DFT results

When an H atom (neighbours Zn at 1.75 Å (which has 5 O), Ga at 2.13 Å (4 O); nearest O at 2.22 and 2.32 Å) with the most spin in its sphere at interstitial H (charge 0; as H on metal; nearest metals Zn at 1.7 Å, Ga at 2.1 Å, Ga at 2.6 Å, Ga at 2.7 Å and Ga at 3.1 Å) in amorphous 1:4:1 indium-gallium-zinc oxide is calculated with r2SCAN (remark: a learned potential made the glass; this form is never the stable one in HSE06), the net s spin on the atom (in its PAW sphere) is 0.260 electrons.
When an isolated neutral He–Br atom pair (lowest state found, φ defined by V(r) = (Z_1Z_2e²/4πε_0r)φ(r)) is calculated with scalar-relativistic r2SCAN (remark: not checked against measurements), the screening function (0.7 Å apart) is 0.0432, the screening function (0.8 Å apart) is 0.0306, the screening function (0.9 Å apart) is 0.0225, the screening function (1 Å apart) is 0.0171, the screening function (1.1 Å apart) is 0.0130 and the screening function (1.2 Å apart) is 0.00999.
When the aqueous cleavage of the B-N bond of B(OH)2-NHB(NH2)2 (a cluster model of boron nitride) by H3PO4 (plus 3 explicit H2O, etchant conc. 1 M, proceeding associatively) is calculated with ωB97M-V/SMD//B3LYP-D4 (remark: this method missed its lab check; the change with temperature is unreliable), the Gibbs energy barrier at 80 °C (largest rise from the reactants or any minimum reached first) is 49.2 kJ/mol, the log10 of the Eyring rate per bond in s⁻¹ (80 °C, 1 mol/L of etchant) is 5.6, the Gibbs energy barrier at 160 °C (largest rise from the reactants or any minimum reached first) is 67.0 kJ/mol and the log10 of the Eyring rate per bond in s⁻¹ (160 °C, 1 mol/L of etchant) is 4.9.
When NO* + * → N* + O* on Ru(10-15), with * a surface site is calculated with harmonic transition-state theory on RPBE//rev-vdW-DF2, the log10 of the forward rate constant in s⁻¹ (200 °C) is 12.6, the log10 of the forward rate constant in s⁻¹ (300 °C) is 12.7, the log10 of the forward rate constant in s⁻¹ (400 °C) is 12.7 and the log10 of the backward rate constant in s⁻¹ (300 °C, per site at unit coverages) is -6.8.
When the reaction O-H* + AlMe3 → O-AlMe2* + CH4 (first ligand exchange) on hydroxylated α-cristobalite SiO2(101) with 4.9 single silanols per nm² (in-plane supercell area 1.63 nm²) is calculated with rev-vdW-DF2//r2SCAN+rVV10 (remark: not checked against measurements), the adsorption energy before reaction (negative if bound) is -0.93 eV, the reaction energy (from the separated reactants to the separated products) is -2.29 eV, the reaction energy (from the separated reactants to the separated products, at the best site found) is -2.52 eV, the reaction energy (from the separated reactants to the adsorbed products, before desorption) is -2.43 eV and the desorption energy of the gaseous product is 0.14 eV.
When the ligand transfer O* + TiF4 → O-TiF3* + F*, which hands F to a top Hf atom (originally bonded to 6 O) on bare monoclinic HfO2(-111) (1.31 nm² cell) is calculated with HSE06-D3(BJ)//r2SCAN+rVV10 (remark: not checked against measurements; a higher saddle may lie on the way; the barrier may be largely the molecule's release from another site), the activation barrier (from the adsorbed state) is 0.27 eV, the transition-state energy (relative to the separated reactants) is -2.70 eV, the reverse barrier is 0.10 eV and the overall barrier (largest rise from any state to a later one) is 0.27 eV.
We ran r2SCAN+rVV10//rev-vdW-DF2 on the reaction CH3CHC* → CH2CHC* + H* on Si-terminated C54-TiSi2(111) (remark: not checked against measurements) and found that its reaction energy (each species adsorbed separately) is 0.29 eV.
We ran ωB97M-V//ωB97X-D3(BJ) on the gas-phase dissociation MgMe2 → MgMe + CH3 (remark: not checked against measurements) and found that its bond dissociation energy at 0 K is 2.81 eV.
We ran r2SCAN+rVV10 on tetragonal-phase (P4mm) PbTiO3(001) with RuO2-terminated SrRuO3(001) top and bottom contacts shorted together (17 cation planes thick, ending in PbO, cubic perovskite SrRuO3 strained to fit the film, abrupt single-domain model, with Ba in place of all the outermost cations at its top interface, polarized toward the top interface) (remark: not checked against measurements; carriers spilled into the film in r2SCAN+rVV10, so barriers and fields reflect a pinned band edge, not the interface; a band edge is near the Fermi level in r2SCAN+rVV10, so carriers may spill into the film in the reference capacitor) and found that its shift of the top interface's electron barrier from the stoichiometric interface's is -0.30 eV.
We ran PBEsol on r2SCAN+rVV10 geometries on a (111) SrTiO3/SrSnO3 perovskite SL (2 and 2 cation planes in turn, stress-free, space group Pc, pseudocubic axes a ≤ b ≤ c) (remark: not checked against measurements) and found that its mean Born effective charge of Sr along a is 2.50 e, its mean Born effective charge of Sr along b is 2.55 e, its mean Born effective charge of Sr along c is 2.55 e, its mean Born effective charge of Ti along a is 6.42 e, its mean Born effective charge of Ti along b is 6.43 e and its mean Born effective charge of Ti along c is 6.43 e.
When Ta_{Zn} in rhombohedral indium gallium zinc oxide in R3m, rhombohedral (ordered host, defect in charge state +3) is calculated with HSE06 (remark: its small supercell probably lowers the symmetry), the on-site force constant of Ta (softest direction) is 38.2 eV/Å², the on-site force constant of Ta (intermediate direction) is 50.6 eV/Å² and the on-site force constant of Ta (stiffest direction) is 50.6 eV/Å².
We ran rev-vdW-DF2//r2SCAN+rVV10 on the removal of one surface atom as Cu(g) on initially bare Cu(110), after adsorbing 1.4 F per nm² (0.72 nm² cell) (remark: not checked against measurements; an upper bound) and found that its removal energy (at the easiest site found, with any ligands taken from the surface) is 4.03 eV.
We ran LDA on wurtzite-type AlN with scandium substituted on 29.2% of the cation sites (zero stress, one Al34Sc14N48 SQS supercell, coherent switching path through the planar layered-hexagonal structure) and found that its spontaneous polarization (half the charge switched along c) is 113.6 μC/cm².
When the aqueous cleavage of the Si-Si bond of SiF-Si under the dimer of a nine-atom cage cut from Si(100) and capped with H (a cluster model of silicon) by F⁻ (1 M etchant, 3 more waters treated explicitly, associative channel, distinct from the lowest-lying path found) is calculated with LC-ωPBE-D3(BJ)/SMD//B3LYP-D4 (remark: this method missed its lab check; rough, as a constrained structure stands in for a saddle), the Gibbs energy barrier at 25 °C (largest rise from the reactants or any minimum reached first) is 88.3 kJ/mol.
We ran r2SCAN on a Ga atom (bonded to 4 O; 3.35 Å from the defect) at an O vacancy (charge 0; the missing O was bonded to 3 Ga; nearest metals Ga at 1.4 Å, Ga at 1.6 Å, Ga at 2.3 Å, Ga at 3.4 Å and Zn at 3.4 Å) in Ga-Zn-O in the amorphous phase (Ga:Zn at. ratio 2:1) (remark: such values missed their lab check; a learned potential made the glass) and found that its quadrupole coupling C_Q of ⁷¹Ga is 18.0 MHz and its field-gradient asymmetry η is 0.89.
When wurtzite AlN with Mg replacing Al at the 180° domain wall on (10-10) (zigzag-type IDB*, defect charge state -1, defect coverage of one per 185 Å² of wall) is calculated with PBEsol on r2SCAN+rVV10 geometries (remark: not checked against measurements; uncorrected for its images' field, which can attract the wall), the binding energy to the wall (positive if they attract) is 0.086 eV and the size of its energy difference between the two domains is 0.000 eV.
We ran DD-r2SCAN on Cl_{C} in 4H-silicon carbide (at a hexagonal (h) C lattice site, total spin moment 0 μB in the +3 charge state and 1 μB in the +2 charge state, a metastable rather than ground state in the +3 charge state) (remark: such barriers missed their lab check, and real ones can be far lower) and found that its classical capture barrier from the configuration-coordinate curves (hole capture at charge +2) is 0.71 eV and its Marcus capture barrier (hole capture at charge +2) is 0.73 eV.
When the gas-phase dissociative electron attachment e⁻ + CuCp(NCMe) → Cu(NCMe)⁻ (as loosely held pieces) + Cp (NCMe: acetonitrile) is calculated with B2GP-PLYP-D3(BJ)//ωB97X-D3(BJ) (remark: not checked against measurements), the thermochemical threshold energy at 0 K is 2.46 eV.
We ran r2SCAN+rVV10 on the etch reaction ZnF2(s) + CH3OH(g) → ZnF(OCH3)(g) + HF(g) of bulk ZnF2 in P42/mnm and found that its overall reaction energy per atom removed is 3.21 eV.
When the separation of gas-phase Ga(OH) into neutral Ga and OH fragments is calculated with ωB97M-V//ωB97X-D3(BJ) (remark: not checked against measurements), the bond dissociation energy at 0 K is 4.65 eV.
When Mo on Hf's site in HfSiO4 in I41/amd is calculated with HSE06, the distance from the Mo atom to its nearest neighbour, O (charge +2) is 1.97 Å, the displacement of the Mo atom from the lattice site (charge +2) is 0.01 Å, the distance from the Mo atom to its nearest neighbour, O (charge +1) is 2.06 Å, the displacement of the Mo atom from the lattice site (charge +1) is 0.00 Å, the distance from the Mo atom to its nearest neighbour, O (charge 0) is 2.03 Å and the displacement of the Mo atom from the lattice site (charge 0) is 0.18 Å.
We ran r2SCAN ΔSCF on r2SCAN+rVV10 geometries on a Cl atom (bonded to Zr; one of 4 alike) of intact adsorbed ZrCl4 on Si(100)-(2×1) with every dimer capped by one OH and one H, the OH groups aligned on one side of the row (surface coverage 0.85 nm⁻²) (remark: its lab check passed, but had no case like this) and found that its core-level Cl 2p3/2 binding energy (from the vacuum level of the adsorbate-free surface, calibrated to one measured line) is 202.73 eV.
When gaseous Ta(NMe2)5 (name: pentakis(dimethylamido)tantalum (PDMAT)) is calculated with ωB97M-V without VV10//ωB97X-D3(BJ) (remark: not checked against measurements), the mean static electronic polarizability is 33.5 Å³.
When CH3Cl adsorbed on Si-terminated NbSi2(10-12) is calculated with r2SCAN+rVV10//rev-vdW-DF2 (remark: the same calculation in rev-vdW-DF2 missed its lab check on binding energies), the harmonic free energy of adsorption at 10 Pa (200 °C) is 0.65 eV, the harmonic free energy of adsorption at 10 Pa (300 °C) is 0.87 eV and the harmonic free energy of adsorption at 10 Pa (400 °C) is 1.08 eV.